Computed values

crystal, space group, system, functional, remark, result
indium gallium zinc oxide (InGaZnO4), P2/m, "(V_Zn–H_i) defect complex, Ga and Zn ordered in rows, charge 0, spin 1/2, about C1 symmetry, nucleus: In with 6 O at 2.14 to 2.24 Å, 3.08 Å from the atom with the most spin", DD-PBE0 on HSE06 geometries, this charge is never the stable one; the isotropic part lacks core polarization, isotropic hyperfine coupling constant a_iso for ¹¹⁵In -19.5 MHz; anisotropic ¹¹⁵In hyperfine interaction constant b (A∥ = a + 2b) -0.69 MHz
"fluorinated monoclinic HfO2(-111), with 18.3 F per nm²", -, "ligand transfer F* + SiHCl(CH3)2 → Cl* + SiHF(CH3)2, which hands Cl to a top Hf atom (originally bonded to 5 F and 3 O), 1.31 nm² cell", r2SCAN+rVV10, "the starting site has a lower form; the surface is metastable, as it has a lower form", "Cl-Hf separation at the saddle point (bond formed in the reaction) 2.64 angstrom; Si-F separation at the saddle point (bond formed in the reaction) 2.04 angstrom; interatomic Si-Cl distance in the activated complex (bond cleaved by the reaction) 2.67 angstrom; r‡(F-Hf), shorter of two cleaved bonds 2.27 angstrom; F-Hf distance at the transition state, a bond that the reaction breaks, longer of two 2.35 angstrom; lower bound for the TS imaginary mode (magnitude) 162 1/cm"
"hydroxylated α-Al2O3(0001), with 15.3 bridging OH per nm²", -, "recoil ejection of OH from the surface, whole OH group kicked along the outward surface normal, 2 O–Al bonds to the surface, group's O atom 0.86 Å below the topmost atom, 1.37 nm² cell, 0 K", r2SCAN molecular dynamics, not checked against measurements; the fragment may still share charge with the slab where its flight was stopped; the threshold for a recoil of one of its atoms alone could be quite different, recoil ejection threshold 8.49 eV; minimum recoil energy for ejection over the removal energy at frozen geometry 1.26
amorphous In-Ga mixed oxide with a molar In-to-Ga ratio of 2:1, -, "O atom (bonded to 3 In and 1 Ga; 3.51 Å from the defect) at an O vacancy holding one H (charge +1; as H on metal; the missing O was bonded to 1 In and 2 Ga; nearest metals Ga at 2.1 Å, Ga at 2.5 Å, In at 3.1 Å, Ga at 3.2 Å and Ga at 3.6 Å)", r²SCAN, "not checked against measurements; a learned potential made the glass; without the cell's charged background, about 0.2 eV higher per unit of positive charge; with the core hole its sign may differ", "O 1s BE shift (initial state only) vs. mean O BE of the defect-free film 0.68 eV; ΔEB(O 1s, initial state) with respect to the same site in the defect-free cell 0.13 eV"
reaction MoO2I2(g) + H2(g) → Mo(s) + O2(g) + 2 HI(g), -, -, rev-vdW-DF2, "this method missed its lab check, putting depositions too far uphill", "electronic energy of reaction 5.43 eV; ΔG_rxn (200 °C, each gas at 1 bar) 4.71 eV; ΔG_rxn (300 °C, each gas at 1 bar) 4.58 eV; ΔG_rxn (400 °C, each gas at 1 bar) 4.45 eV"
wurtzite GaN with Li on 2.08% of the cation sites and Zr on 4.17% of the cation sites, -, "stress-free, one quasi-random Ga45Zr2LiN48 cell, uniform polarization reversal through the layered hexagonal structure", r²SCAN, the same calculation in r2SCAN+rVV10 missed its lab check; real films switch at far lower fields, "forward-switching intrinsic Ec, from the steepest gradient of the energy–polarization path 33.9 MV/cm; intrinsic coercive field for backward switching, from the steepest slope of the energy path 33.7 MV/cm"
gaseous InMe3(OMe2), -, name: (dimethyl ether)trimethylindium, PBE0-D3(BJ)//ωB97X-D3(BJ), not checked against measurements; the ion is at best metastable, VDE (anion optimizes to a loose complex of fragments) 1.08 eV
gaseous RhHCl2, -, -, r2SCAN-D4//PBE0-D3(BJ), a ground state's spin is unsure, ΔES–T (E_singlet − E_triplet) 25.5 kJ mol⁻¹
CF3C(O)CC(O)O(ads) → CF3C(O)CCO(ads) + O(ads) on the Cu(111) surface, -, -, harmonic transition-state theory on optB88-vdW//rev-vdW-DF2, the same calculation in rev-vdW-DF2 missed its lab check on barriers, log₁₀ of the forward rate constant kf (s⁻¹) at 200 °C 7.9; log₁₀ of the forward rate constant kf (s⁻¹) at 300 °C 8.8; log₁₀ of the forward rate constant kf (s⁻¹) at 400 °C 9.5; log10 of the reverse reaction rate per site in s⁻¹ at unit coverages and 300 °C 9.3
barium metatitanate (BaTiO3), P4mm, "tetragonal perovskite structure, in shear on (001) along [010], other stresses relaxed", r²SCAN, "in r2SCAN the structure is unstable, or nearly so, even before it's strained", true shear stress at a shear strain of 1.4% 0.90 GPa; true shear stress at a shear strain of 1.92% 1.48 GPa; true shear stress at a shear strain of 2.4% 2.05 GPa; true shear stress at a shear strain of 3.5% 3.16 GPa; true shear stress at a shear strain of 7% 6.49 GPa; true shear stress at a shear strain of 10.5% 8.97 GPa
α-cristobalite SiO2(101) with 2.4 OSiMe3 and 2.4 OH per nm², -, "surface O atom (bonded to H and Si, and to Al of the adsorbate; 3.4 Å below the adsorbate-free surface's top heavy atom) beside intact adsorbed AlMe3, coverage 0.61 per nm²", r2SCAN+rVV10, one of several forms of this termination, bonded O–H distance 0.97 angstrom; bonded O–Si distance 1.67 angstrom; O(surface)-Al(adsorbate) bond distance 2.01 angstrom
c-boron monoarsenide, -, "point defect Ru_B, q = +1, without phonon-carrier scattering", HSE06 (partly with r2SCAN force constants) + T-matrix and Boltzmann transport, "the same calculation in r2SCAN missed its lab check on dopants that give free carriers; from a small supercell, whose images affect the defect strongly", number density of defects degrading the 300 K lattice thermal conductivity by 10% 4.9e+17 cm^-3; number density of defects degrading the 300 K lattice thermal conductivity by 50% 5.4e+18 cm^-3